Computed values

Compound & Space group & Case & Method & Result \\
\hline
Rh$_{2}$AgAu$_{3}$Zn$_{6}$ & I4mm, No. 107 & - & HSE03 & density of states within about 0.4 eV of the Fermi energy 0.216 states/eV per atom; formation energy referenced to the P4/mmm phases of RhAu$_{2}$Zn$_{3}$ and RhAg$_{2}$Zn$_{3}$ -7.203 meV atom⁻¹ \\
hexagonal La2O3 & P-3m1 & (10-11) surface, 8.9 Å film & PBEsol & surface formation energy 1.14 J/m² \\